{"formula": "gaseous Co(EtCp)F⁺", "case": "triplet, cation of: (ethylcyclopentadienyl)fluorocobalt", "xc": "ωB97X-D3(BJ)", "remark": "a ground state's spin is unsure", "zero-point energy [eV]": 3.865}
{"formula": "hydroxylated anatase TiO2(001), with 4.7 terminal OH per nm²", "case": "Cl atom (bonded to Si, and to Ti of the surface) of intact adsorbed SiH2Cl2, coverage 0.78 per nm²", "xc": "r²SCAN ΔSCF on r²SCAN+rVV10 geometries", "remark": "not checked against measurements; the real surface's full reconstruction is left out; partly dissociated, with a bond stretched by over 18%", "core-level Cl 2p3/2 binding-energy shift (relative to Cl bonded to Si in gaseous SiH2Cl2) [eV]": -2.30, "initial-state part of the Cl 2p3/2 shift (relative to Cl bonded to Si in gaseous SiH2Cl2) [eV]": -0.30, "final-state (screening) part of the Cl 2p3/2 shift (relative to Cl bonded to Si in gaseous SiH2Cl2) [eV]": -2.00}
{"formula": "SiICH3* → CH3* + SiI* on TiSi2(021) (C49, Si-term., a < c < b)", "xc": "optB88-vdW//rev-vdW-DF2", "remark": "the same calculation in rev-vdW-DF2 missed its lab check", "activation barrier from the adsorbed reactant [eV]": 1.35}
{"formula": "reaction Co(Me-amd)2* → Co(Me-amd)* + Me-amd* on Co/Si-terminated CoSi(100) precovered with 2.6 N(CH3)2 per nm²", "case": "1.56 nm² cell, Me-amd: N,N'-dimethylacetamidinate", "xc": "harmonic transition-state theory on RPBE//rev-vdW-DF2", "remark": "a lower path may have been missed; DFT didn't follow the whole path; may be too fast, as any rise to the separated fragments isn't counted; the reactant is unbound in this method, so this means little", "log10 of the forward rate constant in s⁻¹ (200 °C)": 8.3, "log10 of the forward rate constant in s⁻¹ (300 °C)": 9.3, "log10 of the forward rate constant in s⁻¹ (400 °C)": 10.0}
{"formula": "amorphous Ga-Zn mixed oxide with a molar Ga-to-Zn ratio of 1:2", "case": "O atom (bonded to 4 Zn; to 1 Ga and 3 Zn without the defect; 2.96 Å from the defect) at interstitial H (charge -1; as H on metal; nearest metals Ga at 1.5 Å, Ga at 2.6 Å, Zn at 2.9 Å, Zn at 3.0 Å and Ga at 3.1 Å)", "xc": "r2SCAN", "remark": "not checked against measurements; a learned potential made the glass; usually not the lowest form at this charge; includes a lasting rearrangement of the glass; without the cell's charged background, about 0.2 eV higher per unit of positive charge; with the core hole its sign may differ", "initial-state O 1s binding-energy shift (relative to its element's mean in the defect-free film) [eV]": -0.40, "initial-state O 1s binding-energy shift (relative to the same atom without the defect) [eV]": -0.98}
{"formula": "wurtzite GaN", "sg": "P63mc", "case": "In on Ga's site next to a vacancy of Ga, net spin 2 μB at charge -1 and 1 μB at charge -2, in a metastable form at charge -2", "xc": "DD-r²SCAN + one-dimensional multiphonon theory with HSE06 coupling", "remark": "from an extrapolated curve; other routes probably dominate; such values missed their lab check badly, and real capture can be far faster", "direct multiphonon capture cross-section at 300 K (electron capture at charge -1) [cm²]": 2.6e-22, "direct multiphonon capture cross-section at 300 K (hole capture at charge -2) [cm²]": 6.8e-23}
{"formula": "RuH2(PF3)4* dissociation to RuH2(PF3)3* + PF3* over the Ru/Si-terminated CsCl-type RuSi(110) slab", "xc": "harmonic transition-state theory on rev-vdW-DF2", "remark": "this method missed its lab check on barriers", "log10 of the reaction probability per collision from the gas (300 °C)": -0.2}
{"formula": "α-cristobalite SiO2(101) surface with a single-silanol density of 4.9 nm⁻²", "case": "reaction O-Sb(OEt)2* + H2O → O-Sb(OH)(OEt)* + EtOH (co-reactant's ligand exchange; following O-H* + Sb(OEt)3 → O-Sb(OEt)2* + EtOH; the grafted Sb is bonded to one O of the surface), 1.63 nm² cell", "xc": "r²SCAN+rVV10", "remark": "this method missed its lab check on barriers", "activation barrier (from the adsorbed state) [eV]": 0.92, "transition-state energy (relative to the separated reactants) [eV]": 0.12, "reverse barrier (from the adsorbed products) [eV]": 0.04, "overall barrier (largest rise from any state to a later one, desorption included) [eV]": 1.05}
{"formula": "In-Ga-Zn oxide (amorphous, 2:3:1 metal atomic ratio)", "case": "Ga atom (bonded to 5 O; 3.78 Å from the defect) at an O vacancy (charge 0; the missing O was bonded to 1 In and 2 Ga; nearest metals Ga at 1.6 Å, Ga at 1.6 Å, In at 2.3 Å, Ga at 3.5 Å and Ga at 3.8 Å)", "xc": "r2SCAN", "remark": "such values missed their lab check; a learned potential made the glass", "quadrupole coupling C_Q of ⁷¹Ga [MHz]": 17.6, "field-gradient asymmetry η": 0.16}
{"formula": "metal-insulator-metal stack (amorphous HfO2, TiN(001) electrodes)", "case": "Hf atom (bonded to 1 H at 1.99 Å, 5 O at 2.07 to 2.31 Å and 1 N at 2.34 Å; bonded to the added H; 2.4 Å into the amorphous HfO2 from the electrode's outer plane) at interstitial H (1.6 Å into the amorphous HfO2 from the electrode's outer plane) in a stack", "xc": "PBEsol ΔSCF on r²SCAN geometries", "remark": "atoms' shifts narrowly missed their lab check; one small model of the interface; the stack has a lower, rebuilt form; includes a wider rearrangement of the stack; atoms move off their sites; without the defect, a final state screened by an electron from the metal, up to 1 eV under the poorly screened one; a final state screened by an electron from the metal, up to 1 eV under the poorly screened one; the frozen core made Hf's shifts 21% too large in test molecules", "core-level Hf 4f binding-energy shift (relative to the same atom without the defect) [eV]": 0.44, "initial-state part of the Hf 4f shift (relative to the same atom without the defect) [eV]": 0.42, "final-state (screening) part of the Hf 4f shift (relative to the same atom without the defect) [eV]": 0.02}
{"formula": "SiC", "sg": "P63mc", "case": "wurtzite structure, in tension along [2-1-10], other stresses relaxed", "xc": "r2SCAN", "lowest phonon frequency (over a small supercell's wavevectors without the translations, negative if imaginary, at 22.5% tensile strain) [THz]": 5.46}
{"formula": "reaction N2H4* → 2 NH2* on Ru(0001) precovered with 3.1 Me-amd per nm²", "case": "1.59 nm² cell, Me-amd: N,N'-dimethylacetamidinate", "xc": "optB88-vdW//rev-vdW-DF2", "remark": "the same calculation in rev-vdW-DF2 missed its lab check on clean surfaces' barriers", "activation barrier from the adsorbed reactant [eV]": 0.50, "reverse activation barrier from the separately adsorbed products [eV]": 2.60}
{"formula": "amorphous In-Ga-Zn oxide (In:Ga:Zn = 2:1:3)", "case": "O atom (bonded to 2 In and 1 Ga; 2.83 Å from the defect) at interstitial H (charge -1; as a hydroxyl; nearest metals Zn at 2.4 Å, Ga at 2.5 Å, Ga at 2.5 Å, Ga at 2.6 Å and Zn at 3.3 Å)", "xc": "LAK on r²SCAN geometries", "remark": "such values missed their lab check; a learned potential made the glass; metals trap two of the electrons, and in HSE06 such forms are almost never as stable as charge +1; includes a lasting rearrangement of the glass; the sign means little, as η is near 1", "quadrupole coupling C_Q of ¹⁷O [MHz]": -4.77}
{"formula": "HCl-modified a-InGaZnO4 (6.0 HCl per nm² added to the bare surface)", "case": "recoil ejection of Cl from the surface, kick along the outward normal to the Cl atom, which has 1 Cl-Zn bond to the surface and lies 0.59 Å below the highest atom, 1.16 nm² cell at 0 K", "xc": "RPBE on r²SCAN geometries", "remark": "not checked against measurements; a learned potential made the glass", "frozen-atom removal energy (to take neutral Cl far away with every atom frozen) [eV]": 4.15}
{"formula": "In-Ga-Zn oxide (amorphous, 3:1:1 metal atomic ratio)", "case": "Ga atom (bonded to 4 O; 3.25 Å from the defect) at an O vacancy holding one H (charge +1; as H on metal; the missing O was bonded to 3 In; nearest metals In at 2.0 Å, In at 2.1 Å, In at 2.3 Å, Zn at 2.8 Å and Ga at 3.3 Å)", "xc": "r2SCAN", "remark": "not checked against measurements; a learned potential made the glass; includes a lasting rearrangement of the glass; without the cell's charged background, about 0.2 eV higher per unit of positive charge; with the core hole its sign may differ", "initial-state Ga 1s binding-energy shift (relative to its element's mean in the defect-free film) [eV]": 0.10, "initial-state Ga 1s binding-energy shift (relative to the same atom without the defect) [eV]": 0.19}
{"formula": "reaction RuH2(PF3)4* → RuH2(PF3)3* + PF3* on Al-terminated RuAl(100) precovered with 1.9 CH3CH(CH2)CH3 per nm²", "case": "1.61 nm² cell", "xc": "RPBE//rev-vdW-DF2", "remark": "any barrier to entering the layer is left out; further bonds break past the saddle", "energy of the transition state relative to the gas-phase reactant [eV]": 1.40}
{"formula": "ZnSnO3 with an amorphous structure", "case": "reaction Sn-O + H2O → Sn-OH + H-O of one molecule with one Sn-O bond, at one 2.03 Å bond picked as typical, with the attacked Sn bonded to 6 O, and the leaving O to 1 Zn and 2 Sn at angles of 106° and 128° to the bond", "xc": "r²SCAN+rVV10", "remark": "a learned potential made the glass; other bonds change too; the molecule falls apart with no barrier; the attacked bond doesn't fully break", "zero-point correction to the reaction energy (from the free gas and the empty glass) [eV]": 0.12}
{"formula": "hydrogenated amorphous silicon carbonitride (SiCN:H) with 21% H (modelled as Si46N32C26H28)", "case": "reaction Si-H + HCl → Si-Cl + H2 of one molecule with one Si-H bond, at one 1.49 Å bond picked for a low transition state and for a low product, with the attacked Si bonded to 1 H, 2 N and 1 C, and the leaving H to 1 Si", "xc": "transition-state theory on r²SCAN+rVV10", "remark": "not checked against measurements; the glass is a bond-switching model; this glass's gap and easiest reactions may be those of defects; no tunnelling or back reaction", "log10 of the rate constant in s⁻¹ (once the molecule is beside the bond, 400 °C)": 5.2, "log10 of the rate per bond in s⁻¹ (in equilibrium with the gas at 1 bar, 400 °C)": -0.3, "log10 of the rate constant in s⁻¹ (once the molecule is beside the bond, 900 °C)": 8.5, "log10 of the rate per bond in s⁻¹ (in equilibrium with the gas at 1 bar, 900 °C)": 2.5}
{"formula": "isolated hydrogen atom adsorbed on pristine monoclinic ZrO2(-111)", "xc": "r²SCAN+rVV10", "remark": "this method missed its lab check on barriers; it may desorb before it hops; may depend on the cell and k-mesh", "hopping diffusion barrier in the easiest direction [eV]": 1.764}
{"formula": "AlN", "case": "yttrium at the aluminum position adjacent to magnesium at the aluminum position, charge -1, atom: Mg with 4 N at 2.00 to 2.06 Å, part of the defect", "xc": "HSE06 ΔSCF on r²SCAN geometries", "remark": "such values missed their lab check, which had only other elements; the frozen core may make Mg's shifts 10 to 20% too large", "core-level Mg 2p binding-energy shift (relative to Mg on Al's site at charge -1) [eV]": 0.01}
{"formula": "the gas-phase protolysis SiHCl(NH2)2 + NH3 → SiH(NH2)3 + HCl", "xc": "transition-state theory with Eckart tunneling on r²SCAN-D4//ωB97X-D3(BJ)", "remark": "the same calculation in ωB97M-V missed its lab check on rates", "log10 of the rate constant in cm³ molecule⁻¹ s⁻¹ (100 °C, high-pressure limit)": -17.5, "log10 of the rate constant in cm³ molecule⁻¹ s⁻¹ (200 °C, high-pressure limit)": -16.9, "log10 of the rate constant in cm³ molecule⁻¹ s⁻¹ (300 °C, high-pressure limit)": -16.4, "log10 of the rate constant in cm³ molecule⁻¹ s⁻¹ (400 °C, high-pressure limit)": -16.1}
{"formula": "GeSe with an amorphous structure", "case": "reaction Ge-Ge + HCl → Ge-Cl + H-Ge of one molecule with one Ge-Ge bond, at one 2.58 Å bond picked for a low transition state, with the attacked Ge bonded to 3 Se and 1 Ge, and the leaving Ge to 1 Se and 2 Ge at angles of 93° and 97° to the bond", "xc": "transition-state theory on r²SCAN+rVV10", "remark": "not checked against measurements; a learned potential made the glass; the attacked bond doesn't fully break; no tunnelling or back reaction", "log10 of the prefactor in s⁻¹ (including the zero-point term, 25 °C)": 13.3, "log10 of the rate constant in s⁻¹ (once the molecule is beside the bond, 400 °C)": 9.2, "log10 of the rate per bond in s⁻¹ (in equilibrium with the gas at 1 bar, 400 °C)": -0.7, "log10 of the prefactor in s⁻¹ (including the zero-point term, 400 °C)": 13.1, "log10 of the rate constant in s⁻¹ (once the molecule is beside the bond, 900 °C)": 10.8, "log10 of the rate per bond in s⁻¹ (in equilibrium with the gas at 1 bar, 900 °C)": 2.1}
{"formula": "GaAs", "case": "vacancy on the arsenic sublattice adjacent to nitrogen at the arsenic position, net spin 0 μB at charge +3 and 1 μB at charge +2", "xc": "r²SCAN + one-dimensional multiphonon theory with HSE06 coupling", "remark": "one charge is never the lowest (negative U); one charge would lose its carrier to a band; depends on where the coupling is taken; such values missed their lab check badly, and real capture can be far faster", "direct multiphonon capture cross-section at 300 K (hole capture at charge +2) [cm²]": 8.4e-20}
{"formula": "a-Si3N4 slab carrying 4.3 F and 4.3 NH per nm² of surface", "case": "etch step (*N)2SiF2 + ClF3(g) → (*N)SiF3 + *N(ClF2) (ClF3 breaking the Si-N back bond; once the site has reacted with 1 HF), at the Si that starts bonded to F at 1.58, F at 1.58, N at 1.72 and N at 1.74 Å, whose 1.72 Å bond breaks, 1.16 nm² cell", "xc": "HSE06-D3(BJ)//r²SCAN+rVV10", "remark": "r2SCAN+rVV10 missed its lab check on barriers; a lower path may exist; its edge-sharing tetrahedra may be unusually reactive; its electronic state is in doubt; one patch of a glass that a learned potential made; one site of one small amorphous model; the surface is metastable, as it has a lower form", "activation barrier (from the adsorbed state) [eV]": 1.39, "transition-state energy (relative to the separated reactants) [eV]": 0.99, "reverse barrier [eV]": 3.01, "overall barrier (largest rise from any state to a later one) [eV]": 1.39}
{"formula": "amorphous Ga-Zn mixed oxide with a molar Ga-to-Zn ratio of 1:5", "case": "O atom (bonded to 2 Ga and 2 Zn at 1.87 to 2.21 Å), defect-free, quenched sample 6", "xc": "LAK on r²SCAN geometries", "remark": "such values missed their lab check; a learned potential made the glass", "quadrupole coupling C_Q of ¹⁷O [MHz]": -1.82}
{"formula": "α-Al2O3", "sg": "R-3c", "case": "fluorine at the oxygen position adjacent to carbon at the aluminum position, charge +3, spin 1/2, about C1 symmetry, nucleus: Al with 6 O at 1.83 to 2.00 Å, 1.88 Å from the atom with the most spin", "xc": "r²SCAN on HSE06 geometries", "remark": "the isotropic part lacks core polarization", "isotropic ²⁷Al hyperfine coupling a [MHz]": -22.2, "axial ²⁷Al hyperfine coupling b (A∥ = a + 2b) [MHz]": 0.71}
{"formula": "amorphous In-Zn mixed oxide with a molar In-to-Zn ratio of 1:5", "case": "O atom (bonded to 4 Zn; 3.04 Å from the defect) at an O vacancy (charge 0; the missing O was bonded to 4 Zn; nearest metals Zn at 1.6 Å, Zn at 1.8 Å, Zn at 1.8 Å, Zn at 2.2 Å and Zn at 2.7 Å)", "xc": "HSE06 on r²SCAN geometries", "remark": "such values missed their lab check; a learned potential made the glass; it may ionize in a larger cell", "quadrupole coupling C_Q of ¹⁷O [MHz]": -3.58}
{"formula": "Ir(CH2CHCH2)3 adsorbed on Ir(111) with a precoverage of 5.6 CO nm⁻²", "case": "1.61 nm² cell", "xc": "rev-vdW-DF2", "net Bader charge on the adsorbate [e]": 0.54, "work function change on adsorption [eV]": -1.56, "highest harmonic wavenumber of the adsorbate [cm-1]": 3127}
{"formula": "cubic BN (F-43m) with a 1.56% O fraction on the N sublattice (1.3×10²¹ cm⁻³)", "case": "periodic array of neutral dopants, at the undoped r2SCAN lattice, no spin-orbit coupling", "xc": "HSE06 on r²SCAN geometries", "remark": "this method missed its lab check", "optical effective mass (undoped host with as many electrons in rigid bands) [m_e]": 0.407, "unscreened plasma energy (undoped host with as many electrons in rigid bands) [eV]": 2.12}
{"formula": "gas-phase protolysis Rh(C2H4)2(acac) + HBr → Rh(C2H4)2Br + Hacac", "case": "Hacac: acetylacetone (enol), acac: acetylacetonate", "xc": "PBE0-D3(BJ)//ωB97X-D3(BJ)", "remark": "the same calculation in ωB97M-V missed its lab check on activation energies; the saddle lies below the separated products", "activation enthalpy at 298 K (from separated reactants, singlet path) [kJ/mol]": 6.4}
{"formula": "a 5-layer stack of MoS2 in AbA BaB CbC BaB AbA stacking", "case": "sites lettered from the bottom, anions in capitals", "xc": "rev-vdW-DF2", "remark": "not checked against measurements; this method probably binds layers somewhat too strongly", "interlayer binding energy (per interface) [meV/Å²]": 22.72}
{"formula": "adsorbed SiH3SiH2 on Me-amd-precovered (1.9 nm⁻²) Ni/Si-terminated NiSi(111)", "case": "1.54 nm² cell, Me-amd: N,N'-dimethylacetamidinate", "xc": "RPBE//rev-vdW-DF2", "remark": "the same calculation in rev-vdW-DF2 missed its lab check on clean surfaces; the layer rearranges into a higher form than its reference, and a lower one may exist; the search may have missed a lower arrangement of the layer", "formation energy (against SiH4(g) and H2(g)) [eV]": -0.53}